r²SCAN gives the H<sub>i</sub>-H<sub>i</sub> associate in low quartz (SiO<sub>2</sub>) (lowest formation energy configuration for each q) (remark: not checked against measurements) a relaxation volume in charge state 0 of 15.8 Å3, a biaxial strain coefficient of the formation energy, (001) plane, tensile strain positive, charge state q = 0 of -69 meV/%, a strain sensitivity of the defect formation energy under [100] uniaxial tensile stress, signed minimum over orientations (q = 0) of -40 meV/% and a strain derivative of the defect formation energy for uniaxial stress along [100] (tensile strain positive), charge state 0, maximum over defect orientations of -23 meV/%.